Simulation summary

ωB97M-V/SMD//B3LYP-D4 gives the second transition state in the aqueous cleavage of the Si-Si bond of SiH3-SiH3 (a cluster model of silicon) by HF2⁻ (no further explicit waters, etchant at 1 mol/L, associative path; at this point: Si-Si breaks and H transfer) a Si-Si Wiberg bond order (bond to the leaving group) of 0.70, an intrinsic atomic orbital charge on the central Si of 0.77 e and an intrinsic atomic orbital charge on the leaving Si of 0.06 e.
r²SCAN on HSE06 geometries gives Al on C's site next to O on C's site in C (space group Fd-3m) (charge -2, spin 1/2, about C1 symmetry, nucleus: C with 4 C at 1.53 to 1.55 Å, 2.31 Å from the atom with the most spin) (remark: in a test radical the isotropic part was over 25% off the all-electron value) an isotropic ¹³C hyperfine coupling a of 60.9 MHz and an axial ¹³C hyperfine coupling b (A∥ = a + 2b) of 4.96 MHz.
HSE gives P on Si's site near the interface of SiO2 on Si0.75Ge0.25(001) strained to Si (1.1 Å into the amorphous SiO2 from interface 1, at a site bonded to 4 O) (remark: one site in one model) a net spin moment (charge state +1) of 0.00 μB, a length of the P atom's shortest bond, to O (charge state +1) of 1.524 Å and an intrinsic atomic orbital (IAO) charge of the P atom (charge state +1) of 2.23 e.
r²SCAN+rVV10 gives the reaction H* + H* → H2(g) (recombinative desorption) at two neighbouring top atoms (N-H and N-H) on H-precovered InN(000-1) (H on three top atoms in four, 1.30 nm² cell) a H-H distance at the transition state (a bond that the reaction forms) of 0.86 Å, a N-H distance at the transition state (a bond that the reaction breaks, shorter of two) of 1.37 Å, a N-H distance at the transition state (a bond that the reaction breaks, longer of two) of 4.20 Å and a lower bound on the transition state's imaginary frequency of 905 cm-1.
r²SCAN+rVV10 predicts that Mn_2 on low-temperature (α) cristobalite SiO₂(101), 4.9 F·nm⁻² (remark: this method missed its lab check; reactions weren't searched for, so a lower one may exist) has an energy of a form that breaks surface bonds, relative to the lowest intact form of -0.78 eV.
GGA-PBEsol gives the band of the symmetric C-H stretch of CH3 bonded to Si (one mode per cell) at the reacting site after the step SiH3CH3(g) → SiH3* + CH3* (at the two atoms of one dimer (bare Si and bare Si)) on otherwise hydrogen-saturated 2×1 silicon (001) surface (2.4 nm² cell) (remark: the product may have lower forms) a harmonic wavenumber of 2954 cm-1.
r²SCAN on HSE06 geometries predicts that an Al_Hf-Va_O pair in o-HfO₂ (space group Pca2₁) (charge 0, spin 1/2, on the O site with 4 Hf at a mean 2.18 Å, about C1 symmetry, nucleus: O with 4 Hf at 2.12 to 2.32 Å, 4.12 Å from the atom with the most spin) (remark: the electron may be partly the host's own) has a net spin on the atom (in its Voronoi cell) of 0.051 electrons.
GGA-PBEsol predicts that migration of Bi atoms through the bulk rhodium lattice (remark: the same calculation in r2SCAN missed its lab check) has an energy of the substitutional Bi above the most stable state of Bi there of 0.00 eV and an energy of the pair of substitutional Bi and a vacancy on Rh sites above the most stable state of Bi there of 1.40 eV.